DFT results

PBEsol+D3(BJ) gives trigonal BaMg2S3 (No. 164) a hole mass (harmonic mean over directions) of 0.415 m_e.